RPA@r2SCAN gives InGaP2 in P4/mmm a ΔE_mix vs. Fm-3m InP and Fm-3m GaP of 57.83 meV atom⁻¹. r2SCAN meta-GGA gives In3GaP4 in Pm-3m (remark: doubtful: the cell and its end members may not have kept one structure) a ΔE_mix vs. Fm-3m InP and Fm-3m GaP of 34.58 meV atom⁻¹. r2SCAN meta-GGA gives InGa3P4 in Pm-3m (remark: doubtful: the cell and its end members may not have kept one structure) a ΔE_mix vs. Fm-3m InP and Fm-3m GaP of 43.26 meV atom⁻¹.